DFT results

| compound | space group | case | theory | remark | result |
|---|---|---|---|---|---|
| rhombohedral CdCoO2 | R3m, #160 | - | GGA-PBE | not the ground state; doubtful | density of states within about 0.2 eV of the Fermi level 0.258 states/eV per atom; spin polarisation near the Fermi level -85.78 % |
| rhombohedral Sn2Pb5Si | R3m, #160 | - | r²SCAN | - | density of states within about 0.2 eV of the Fermi level 0.201 states/eV per atom |
| monoclinic Ru2MoGe2Si4 | Cm, #8 | - | r²SCAN+rVV10 | doubtful: it includes the strain energy of another functional's geometry | energy of formation -0.26 eV per atom |
| rhombohedral ordered RuGe0.25Si0.75 | R3, #146 | ε = +2.4% along [0001], all other strain components zero | HSE06@PBE | doubtful: the step to a band edge, which was taken from another method's bands, may not hold here | calculated band gap 0.27 eV |
| tetragonal BaSrTi2O6 | P4/mmm, #123 | ε_biax = +3% in the (001) plane, all other strains zero | GGA-PBE | - | mean electron mass 0.63 electron masses |
| orthorhombic Ti2Hf3Nb2C7 | Imm2, #44 | +1.5% (001) biaxial strain | MACE-MPA-0 (machine-learned potential) | - | volume 11.9 Å³ per atom |
| monoclinic Cs4P2S5 | Cm, #8 | - | GGA-PBEsol | - | mean distance from the P site to its 3 nearest neighbours 2.130 Å |
| Bi2Sb2SeTe5 | - | atomically thin sheet | GGA-PBEsol | - | lattice constant a 4.241 Å; lattice constant b 7.356 Å; mean distance to the nearest neighbour 3.000 Å; height between the outermost atoms 7.460 Å; shortest distance from Se to its first shell of neighbours 3.032 Å; longest distance from Se to its first shell of neighbours 3.096 Å |
| cubic ScVIr6B | F-43m, #216 | - | MACE-MPA-0 (machine-learned potential) | - | volume 14.0 Å³ per atom |
| BiSb3S6 | - | atomically thin sheet | DFT-LDA | - | calculated band gap 0.75 eV |
| rhombohedral AuAg3In | R3m, #160 | +0.75% (0001) biaxial strain | r²SCAN | doubtful | density of states within about 0.2 eV of the Fermi level 0.315 states/eV per atom; energy relative to the unstrained cell 0.697 meV/atom |
| tetragonal In6GaP5As2 | I4mm, #107 | ε_biax = +2.4% in the (001) plane, all other strains zero | r²SCAN | - | mean distance to the nearest neighbour 2.649 Å; shortest distance from P to its first shell of neighbours 2.410 Å; longest distance from P to its first shell of neighbours 3.586 Å |
| monoclinic ordered Sn0.25Si0.75 | P2_1/m, #11 | - | optB88-vdW | - | lowest optical phonon at the zone centre (negative if imaginary) 23.60 cm⁻¹ |
| tetragonal ordered In0.75Al0.25 | P4/mmm, #123 | - | WC | without LO-TO splitting | top optical phonon 185 cm⁻¹ |
| orthorhombic HfSn2SiO8 | Cmmm, #65 | ε_biax = +3% in the (001) plane, all other strains zero | GGA-PBEsol | - | calculated smallest direct gap 1.671 eV |
| NaYAsBr | R3m | at 4 GPa | BLYP | - | volume 26.1 Å³ per atom |